Simulation summary

bilayer of GaSe-type Ga2SSe (S-Ga-Ga-Se from the bottom) on SnS2 in AbC BaaB stacking, sites labeled bottom to top, uppercase for anions and lowercase for cations, strained to the same lattice parameter by HSE06 on r2SCAN+rVV10 geometries (remark: not checked against measurements) => calculated band gap 1.6 eV
hydrated HF and H₃O⁺ cleaving the Ge-Ge bond of Ge(GeH₃)₃-GeH₃, a cluster model of Ge, 3 explicit H2O added, c(etchant) = 1 mol/L, etchant parts already associated, dissociative by r2SCAN-D4/SMD//B3LYP-D4 (remark: this method missed its lab check; the change with temperature is unreliable; ωB97M-V's barriers for Ge and SiGe are far above those from measured etch rates) => log10 of the Eyring rate per bond in s⁻¹ (80 °C, 1 mol/L of preassociated etchant) -12.7
NiSi (Pnma), Cl on Si's site near Si on Ni's site by LAK + defect scattering theory (remark: not checked against measurements; another form has nearly the same energy) => residual resistivity in the dilute limit (averaged over directions) 41.5 μΩ cm per at.%
α-Al₂O₃, calcium–zinc complex (Ca_{Al}–Zn_{Al}), charge -1, spin 1/2, about C1 symmetry, nucleus: O with 4 Al at 1.85 to 1.98 Å, 2.58 Å from the atom with the most spin by PBEsol on HSE06 geometries => isotropic ¹⁷O hyperfine coupling a -3.28 MHz, axial ¹⁷O hyperfine coupling b (A∥ = a + 2b) -7.25 MHz, quadrupole coupling eQVzz/h of ¹⁷O 1.81 MHz, net spin on the atom (in its Voronoi cell) 0.043 electrons
fluorinated monoclinic HfO2(001), with 7.6 bridging F per nm², after replacing 3.8 O per nm² by 2 F each, 1.05 nm² cell by RPBE//r2SCAN+rVV10 (remark: the starting surface has a lower form) => shift of the vacuum level from the unmodified surface (against the potential deep in the slab) 1.25 eV
the reaction CH3NH2* → CH3NH* + H* on Mo/Si-terminated tetragonal MoSi2(110) by optB88-vdW//rev-vdW-DF2 (remark: not checked against measurements) => reaction energy (each species adsorbed separately) 0.13 eV
HfZrO₄ (hafnium zirconium oxide) (#7), cobalt incorporated on the hafnium sublattice (Co_{Hf}), polar orthorhombic phase, Hf and Zr in alternate (001) planes, charge -3, spin 1, about C1 symmetry, nucleus: O with 2 Zr at 1.97 to 2.04 Å, 1 Co at 2.02 Å and 1 Hf at 2.88 Å, 2.02 Å from the atom with the most spin by DD-PBE0 on HSE06 geometries => isotropic ¹⁷O hyperfine coupling a -11.2 MHz, axial ¹⁷O hyperfine coupling b (A∥ = a + 2b) -2.24 MHz, net spin on the atom (in its Voronoi cell) 0.007 electrons
Cu (#225), ordered alloy with selenium at a site fraction x = 1/16 on the copper sublattice, neutral Cu₁₅Se cell, space group Im-3m by r2SCAN (remark: good to about 1 Å³) => volume change per Se atom (from the pure host) 7.8 Å³
Si, bismuth at a substitutional site (Bi_{Si}), charge 0, spin 1/2, about Td symmetry, nucleus: Si with 4 Si at 2.36 Å, 5.91 Å from the atom with the most spin, mean of 24 alike by DD-PBE0 on HSE06 geometries (remark: the cell is far too small for this state; rough, as it's sensitive to the k-mesh; the isotropic part lacks core polarization) => isotropic ²⁹Si hyperfine coupling a -6.74 MHz, axial ²⁹Si hyperfine coupling b (A∥ = a + 2b) -0.12 MHz
C₆H₆ adsorbed on the Ir(100) surface by rev-vdW-DF2 (remark: this method missed its lab check on binding energies) => harmonic free energy of adsorption at 10 Pa (200 °C) -1.82 eV, harmonic free energy of adsorption at 10 Pa (300 °C) -1.56 eV, harmonic free energy of adsorption at 10 Pa (400 °C) -1.30 eV
HF₂⁻-induced splitting of the Si–N bond of the water-solvated silicon nitride cluster SiF₃-NHSi(NH₂)₃, 3 additional explicit water molecules, 1 M etchant, associative mechanism by ωB97M-V/C-PCM//B3LYP-D4 (remark: this method missed its lab check; the change with temperature is unreliable; another path, with a much lower barrier, may be taken instead; ωB97M-V's Si-N barriers are far below those from measured etch rates) => log10 of the Eyring rate per bond in s⁻¹ (80 °C, 1 mol/L of etchant) 4.0
a-InGaZnO₄ (cooling rate 3 K/ps), O atom (bonded to 1 In and 3 Zn at 1.89 to 2.21 Å), defect-free, melt-quenched sample 6 by HSE06 on r2SCAN geometries (remark: such values missed their lab check; a learned potential made the glass) => quadrupole coupling C_Q of ¹⁷O -1.76 MHz
adsorbed Al(CH₃)₂Cl splitting into adsorbed Al(CH₃)Cl and CH₃ on the η2-CuAl(001) slab (Al/Cu-terminated, axes b < c < a) by rev-vdW-DF2 => Al-C distance in the transition state (breaking bond) 2.60 Å, magnitude of the transition state's imaginary frequency (rigid slab) 109 cm-1, net Bader charge on the adsorbate in the transition state -0.64 e, zero-point correction to the forward barrier -0.02 eV
GaN (gallium nitride), mercury incorporated on the gallium sublattice (Hg_{Ga}), charge +1, spin 1, about Cs symmetry, nucleus: Ga with 4 N at 1.93 to 1.97 Å, 1.97 Å from the atom with the most spin by DD-PBE0 on HSE06 geometries (remark: the isotropic part lacks core polarization) => isotropic ⁶⁹Ga hyperfine coupling a -37.3 MHz, axial ⁶⁹Ga hyperfine coupling b (A∥ = a + 2b) 1.03 MHz
Cu2O (Pn-3m), interstitial H, net spin 0 μB at charge +1 and 1 μB at charge 0, in a metastable form at charge +1 by DD-r2SCAN + one-dimensional multiphonon theory with HSE06 coupling (remark: other routes probably dominate; depends on where the coupling is taken; such values missed their lab check badly, and real capture can be far faster) => direct multiphonon capture cross-section at 300 K (hole capture at charge 0) 1.3e-19 cm²
Si₀.₅Ge₀.₅(100) with dimer Si sites terminated by OH and dimer Ge sites by H, in a side-to-side alternating pattern along the row, reaction O-H* + Si2Cl6 → O-Si(SiCl3)Cl2* + HCl (first ligand exchange; SiCl3 = trichlorosilyl), 1.22 nm² supercell by ωB97M-V//r2SCAN+rVV10 with a CCSD(T) cluster correction (remark: not checked against measurements; one random arrangement of the alloy) => adsorption energy before reaction (negative if bound) -0.65 eV, reaction energy (from the separated reactants to the separated products) -0.78 eV, reaction energy (from the separated reactants to the adsorbed products, before desorption) -1.05 eV, desorption energy of the gaseous product 0.27 eV